* titanium aluminum nitride (TiAlN2) in I4_1/amd, C bound to the N vacancy, C with 3 Al and 3 Ti neighbors: r2SCAN+rVV10 on rescaled r2SCAN geometries (remark: not checked against measurements) interstitial C–vacancy binding energy without zero-point correction (positive = attractive) 6.85 eV, E_b(C–vacancy) for interstitial C (positive = bound, incl. r²SCAN ZPE) 6.88 eV